First-principles data

| formula | case | functional | remark | result |
|---|---|---|---|---|
| H/Si(001)-(2×1) with rebonded SB-type steps | reaction GeH2(g) + H* → GeH3* (insertion in a surface bond) at a surface Si atom that is rebonded to a step, 4.73 nm² cell | r2SCAN+rVV10 | not checked against measurements | activation barrier (from the adsorbed state) 0.22 eV; transition-state energy (relative to the separated reactants) -0.83 eV; reverse barrier 1.44 eV |
| a-SiO2 with a surface OH coverage of 4.1 per nm² | reaction OH* + Si(nBu)(OH)3 → C4H11O3Si* + H2O (Si(nBu)(OH)3 = butyltrihydroxysilane), 1.45 nm² cell | HSE06-D3(BJ)//r2SCAN+rVV10 | r2SCAN+rVV10 missed its lab check on barriers; one patch of a glass that a learned potential made; the adsorbed and transition states count from slightly different forms of the surface; the reference surface relaxed to a lower form; the slab has a lower form | activation barrier (from the adsorbed state) 1.51 eV |